Simulation summary

compound  space group  system  functional  remark  result  experiment
CdZn5S6  P3m1  -  PBEsol+U  -  effective mass of electrons 0.17 m_e  -
Ru2Ni2CuAl5  P2/m  +1.2% [001] uniaxial strain  revTPSS  -  density of states N(E) averaged over approximately E_F ± 0.2 eV 0.333 states/eV per atom  -
MoGeSi  I4mm  +1% biaxial strain parallel to (001)  DFT-PBE  -  total energy per atom referenced to zero strain 3.615 meV atom⁻¹; average in-plane stress (tensile positive) 3.983 GPa  -
PtCoB2  Pmn21  -  RPBE  doubtful: it includes the strain energy of another functional's geometry  E_f -0.12 eV atom⁻¹  -
WTiS2Te2  P3m1  -  DFT-PBE  doubtful: it includes the strain energy of another functional's geometry  E_f -0.62 eV atom⁻¹  -
Y4CdAs4S  R3m  -  PET-OMat-S+D3(BJ) (machine-learned potential)  -  E_f -0.89 eV atom⁻¹  -
Fe4AsPCl2  P4mm  magnetic ordering: ferromagnetic  DFT-r2SCAN  -  density of states N(E) averaged over approximately E_F ± 0.4 eV 0.522 states/eV per atom; electron spin polarization in an energy window around E_F -9.87 %; maximum local spin moment 2.648 Bohr magnetons  -
CaPbZr2O6  Pmm2  -  DFT-PBE  -  average volume per atom 14.8 Å³/atom  -
LiZn  Pm-3m  -  PBE+D3(BJ)  doubtful: it includes the strain energy of another functional's geometry  E_f -0.17 eV atom⁻¹  -
ordered Ge0.75Si0.25  P-4m2  +1.5% strain along the [100] axis, no transverse cell relaxation  DFT-PBE  doubtful: the gap is so narrow that the bands may be crossed or inverted  theoretical minimum direct energy gap 0.228 eV  -
cubic perovskite barium titanium oxide  -  -  GW (G0W0@PBE)  -  theoretical minimum direct energy gap 3.191 eV  band gap 3.41 eV (thermal gap from high-temperature equilibrium conductivity (above 600 C), conductivity minimum vs PO2)
NaLiTa2O6  R3  -3% biaxial strain parallel to (10-10)  AM05  -  theoretical minimum direct energy gap 3.224 eV  -
NbTi5C2N2  C2  +1% biaxial strain in the (001) plane  DFT-PBEsol  -  average volume per atom 11.6 Å³/atom  -
Sn2GeSi4  R3m  +0.5% biaxial strain parallel to (0001)  DFT-PBE  -  average volume per atom 25.1 Å³/atom  -
Fe2PtNi  Pmmm  +2.4% uniaxial strain along [010], other dimensions held  DFT-PBEsol  -  mean NN distance 2.499 Å; smallest first-neighbour distance of platinum 2.574 Å; longest Pt–X distance (X = first-shell neighbor) 2.643 Å  -
ZrO2 (zirconium oxide)  P42/nmc  +1.2% biaxial strain parallel to (001)  DFT-PBEsol  -  lowest Γ-point phonon frequency excluding acoustic modes (imaginary reported as negative) 87.34 cm-1  -
HfSnPtSe6  P3m1  +2% uniaxial strain along [1-100]  DFT (LDA)  -  total energy per atom referenced to zero strain 2.952 meV atom⁻¹; uniaxial stress (tension positive) 2.115 GPa  -
isoferroplatinum (FePt3)  -  -  WC  not the ground state  total magnetic moment per atom 1.04 Bohr magnetons per atom  FePt3 (disordered fcc, Fm-3m): saturation moment per atom 1 μB (disordered by cold working, low temperature)
CdBi2  I4122  -  DFT-r2SCAN  doubtful  density of states N(E) averaged over approximately E_F ± 0.2 eV 0.082 states/eV per atom  -
ordered GaAs0.8Sb0.2  I-4m2  -  revPBE+D3(BJ)  -  theoretical minimum direct energy gap 0.252 eV  -
GaGeSiO6  P2  +0.75% biaxial strain parallel to (010)  DFT (LDA)  -  average volume per atom 16.1 Å³/atom  -
Al3Se2S  -  sheet  DFT-PBEsol  -  ionization potential 5.95 eV  -
Ba2AlVSe6  P4/mmm  -  DFT-PBE  -  average volume per atom 25.6 Å³/atom  -
Co3Rh  R-3m  -  PW91  -  density of states N(E) averaged over approximately E_F ± 0.2 eV 1.246 states/eV per atom; average electron speed at the Fermi level 2.966 10⁵ m/s; electron spin polarization in an energy window around E_F -51.01 %; maximum local spin moment 1.834 Bohr magnetons  -